Within r2SCAN+U, MgCoP4O12 (C2/c) is found to have a net moment of 0.00 μB/atom.
Within r²SCAN, cubic Al3TiN4 (Pm-3m) (remark: the magnetic order is undecided) is found to have a net moment of 0.03 μB/atom.